Calculated properties

a free-standing (110) film of 8 cation layers cut from monoclinic (P21/c) HfO2 (with 1 NH3 taken up on each face per 38 Å² cell) was studied in one-shot HSE06 on r2SCAN+rVV10 orbitals and geometries (remark: not checked against measurements; sensitive to the arrangement of H; the k-mesh can miss a band edge), where its electron affinity from the bulk CBM, averaged over both surfaces equals -0.16 eV. a slab model of the orthorhombic Pca21 ZrO$_2$ (100) surface (free-standing, 12 cation layers) (polar axis ∥ c, adsorbate-free) was studied in r2SCAN+rVV10 (remark: not checked against measurements; the k-mesh can miss a band edge), where its electron affinity from the bulk CBM, averaged over both surfaces equals 3.41 eV. Within r2SCAN+rVV10, a free-standing (-111) film of 3 cation layers cut from monoclinic (P21/c) Hf0.5Zr0.5O2 (Hf and Zr in alternate planes, bare) (remark: not checked against measurements; the k-mesh can miss a band edge) is found to have an electron affinity from the bulk CBM, averaged over both surfaces of 2.94 eV.